Simulation summary

At the HSE06 on r²SCAN geometries level, an O atom (bonded to 1 In, 1 Ga and 2 Zn; to 1 In, 1 Ga and 1 Zn without the defect; 3.79 Å from the defect) at interstitial H (charge +1; as a hydroxyl; nearest metals Zn at 2.3 Å, Zn at 2.6 Å, Zn at 2.6 Å, Zn at 2.7 Å and Ga at 2.8 Å) in InGaZnO<sub>4</sub> in the amorphous state (remark: such values missed their lab check; a learned potential made the glass) shows a ¹⁷O NMR quadrupolar coupling parameter C_Q of 2.15 MHz.